{"compound": "MnO(SO4)", "space_group": "#15", "method": "r²SCAN+U", "net magnetic moment [μB per atom]": 0.00}
{"compound": "Mg2MnMoO6", "space_group": "#1", "method": "r²SCAN+U", "nearest neighbours (Mo–O) [Å]": 1.83, "nearest neighbours (Mn–O) [Å]": 1.90, "nearest neighbours (Mg–O) [Å]": 2.00}
{"compound": "Ge3As2Te6", "space_group": "#166", "method": "r²SCAN+rVV10 shifted to the HSE06 gap", "refractive index at long wavelengths": 8.04, "electronic permittivity": 64.7, "refractive index at 589 nm": 4.45, "birefringence at long wavelengths": 0.722, "birefringence at 589 nm": 0.047, "onset of direct absorption at 1 per μm [eV]": 0.55}
{"compound": "CaFe(NO)(CN)5·4H2O", "space_group": "#2", "method": "r²SCAN+rVV10", "mean Bader basin volume (Ca) [Å³]": 12.1, "mean Bader basin volume (Fe) [Å³]": 7.6, "mean Bader basin volume (C) [Å³]": 10.4, "mean Bader basin volume (O) [Å³]": 18.3, "mean Bader basin volume (N) [Å³]": 19.4, "mean Bader basin volume (H) [Å³]": 2.3}
{"compound": "Gd5Y11O24", "space_group": "#1", "method": "DFT-r2SCAN", "mean electron effective mass [electron masses]": 0.65}
{"compound": "CuMg4O5", "space_group": "I4/mmm", "method": "DFT-r2SCAN", "elastic constant (C11) [GPa]": 333, "elastic constant (C12) [GPa]": 61.9, "elastic constant (C13) [GPa]": 114, "elastic constant (C33) [GPa]": 310, "elastic constant (C44) [GPa]": 135, "elastic constant (C66) [GPa]": 89.1}
{"compound": "Cu2ZnSnTe3Se", "space_group": "#8", "method": "r²SCAN+rVV10", "bulk modulus [GPa]": 57}
{"compound": "C14H12N2O3", "space_group": "#2", "method": "r²SCAN+rVV10", "electron mass (at 10° from c) [m_e]": 2.0, "electron mass (at 23° from a) [m_e]": 7.3, "electron mass (at 17° from the normal to the ac plane) [m_e]": 14}